First-principles data

| compound | system | theory | remark | result |
|---|---|---|---|---|
| bare monoclinic-phase HfO₂ (1̄11) substrate | O atom (bonded to N, and to Hf of the surface) of intact adsorbed N2O, areal coverage of 0.76 per square nanometer | r2SCAN on r2SCAN+rVV10 geometries | less sure, as electrons probably drifted into a level that the hole pulls down | atoms-in-molecules (AIM) charge on O with the core vacancy present and its charge counted -0.27 e; ΔN_Bader of the adsorbate (core-hole state minus ground state, overestimates charge transfer) 0.18 |
| amorphous InGaZnO4 of low density (4.75 g/cm³) | O atom (bonded to 1 In, 1 Ga and 1 Zn at 1.83 to 2.13 Å), defect-free, quenched sample 5 | HSE06 on r2SCAN geometries | such values missed their lab check; a learned potential made the glass; the sign means little, as η is near 1 | ¹⁷O C_Q 3.27 MHz |
| wurtzite GaN containing 16.7 at.% boron relative to total cations | (0001) film, -1% biaxial strain, one Ga₄₀B₈N₄₈ SQS | r2SCAN+rVV10 | not checked against measurements | static dielectric constant in the c-plane, strain-clamped 9.57; ε∥(0) for E ∥ c at fixed strain 11.56 |
| α-quartz SiO₂ | substitutional osmium impurity at the silicon site, total magnetization (μB): 3 for q = -1, 2 for q = -2, metastable minimum for q = -1 | HISS | such barriers missed their lab check, and real ones can be far lower | classical barrier to electron trapping by the defect in charge state -1, from configuration-coordinate curves 0.83 eV; ΔEb for e⁻ capture (Marcus), initial charge state -1 0.35 eV |